At the rVV10 level, CoRh$_3$O$_8$ (space group R$\bar{3}$m) shows a cell parameter a of 6.090 Å, a cell length c of 12.80 Å, a D$_{calc}$ of 6.005 g/cc and a mean NN distance of 1.952 Å.
At the r2SCAN level, TiReSi (space group P$\bar{6}$2m) shows a density of states within about 0.2 eV of the Fermi energy of 0.238 states/eV per atom.
According to optB88-vdW, In2C3N6 (space group C2/m) has an electron effective mass of 0.57 m0.
At the HSE06 level, Ir$_2$RhAl$_3$ (space group Cmmm) ((001)-plane biaxial strain: +2%) shows a computed band-gap energy of 0.00 eV.
According to LDA, AlNbO$_4$ (space group F$\bar{4}$3m) has a Voigt-Reuss-Hill Poisson ratio ν$_{VRH}$ of 0.408, an aggregate compressional wave velocity V$_P$ of 7.514 km/s, a polycrystalline transverse sound velocity of 2.958 km/s and a θ$_D$^el of 348.6 K.
At the MACE-MPA-0+D3(BJ) (machine-learned potential) level, Rh$_2$As$_2$SeS (space group Pm) shows a cell volume per atom of 17.5 A^3/atom.
At the PBEsol level, CuAgGa$_2$Se$_4$ (space group I$\bar{4}$) shows an arithmetic mean of the Voigt and Reuss shear moduli of 24.04 GPa, an isotropic Young's modulus in the Voigt–Reuss–Hill (VRH) scheme of 64.24 GPa, a maximum zone-centre phonon frequency ω$_{max}$ of the modelled cell of 245.6 cm^-1, a formation energy referenced to the I$\bar{4}$2d phases of CuGaSe$_2$ and AgGaSe$_2$ of 7.824 meV atom⁻¹, a Voigt-Reuss-Hill Poisson ratio ν$_{VRH}$ of 0.336 and an aggregate compressional wave velocity V$_P$ of 4.141 km/s.
According to r2SCAN, Hg$_4$SSe$_2$Te (space group C2/m) has a D$_{calc}$ of 9.567 g/cc, a mean NN distance of 2.793 Å, a cell parameter a of 13.58 Å, a unit-cell parameter b of 4.069 Å, a cell length c of 7.138 Å and a β (conventional cell) of 99.76 deg.
At the optPBE-vdW level, zinc-blende InBi shows a density of states within about 0.4 eV of the Fermi energy of 0.171 states/eV per atom.
At the LDA level, α-GaN (sheared by +4.5% between the [0001] and [1$\bar{1}$00] axes) shows an E$_{strained}$ − E$_{unstrained}$ of 6.579 meV atom⁻¹ and a shear component of the stress tensor of 4.069 GPa.
At the AM05 level, NbPd2Al (space group P4/mmm) shows a lowest optical phonon frequency at Γ (imaginary shown as negative) of 119.0 cm^-1.
According to HSE06, Hf2Ni2GaSb (space group I-42d) has a maximum zone-centre phonon frequency ω$_{max}$ of the modelled cell of 249.8 cm^-1.